Computed values

CH2CH on O/Mo(110) at an O precoverage of 8.0 atoms/nm², cell cross-section 1.12 nm^2 by rev-vdW-DF2 (remark: the layer rearranges into a higher form than its reference, and a lower one may exist) => shortest interfacial C–Mo bond, adsorbate C to surface Mo 2.13 Å, longest carbon-hydrogen bond length in the adsorbate 1.12 Å, d(C–C) in the adsorbate 1.47 Å